Simulation summary

phosphorus sesquisulfide (P4S3) in R3m, no. 160 / r²SCAN+rVV10 / net spin moment: 0.00 μB/atom
F6 Pb2 V1 in Fm-3m, no. 225 / r2SCAN (remark: the magnetic order is undecided) / net spin moment: 0.00 μB/atom